{"formula": "free-standing (010) slab of polar orthorhombic (Pca21) Hf₀.₅Zr₀.₅O₂ with 6 cation layers", "case": "polar axis c, Hf and Zr in alternate planes, 2×1 cell, bare, doped with 1 Ge for Hf per 53 Å² cell, dopants in the outermost cation layer", "xc": "r2SCAN on r2SCAN+rVV10 geometries", "remark": "not checked against measurements", "E_sol (from rutile GeO₂, releasing m-HfO₂) [eV per Ge]": -0.336, "doping-induced change in the vacuum level difference (dopant-side surface minus opposite surface) [eV]": -0.24}
{"formula": "suspended 6-cation-layer-thick TiO₂ membrane cut parallel to the (101) plane of anatase (I41/amd)", "case": "2×1 cell, bare, 1 Ge_Ti per 39 Å² cell, dopants in the second cation layer", "xc": "one-shot HSE06 on r2SCAN+rVV10 orbitals and geometries", "remark": "not checked against measurements", "solution energy (taking up rutile GeO2 and giving off rutile TiO2) [eV per Ge]": 0.362}
{"formula": "a free-standing (110) film of 6 cation layers cut from rutile (P42/mnm) SnO2", "case": "2×1 cell, bare, doped with 1 Ge for Sn per 43 Å² cell, dopants in the middle layers", "xc": "one-shot HSE06 on r2SCAN+rVV10 orbitals and geometries", "remark": "not checked against measurements", "solution energy (taking up rutile GeO2 and giving off rutile SnO2) [eV per Ge]": 0.611}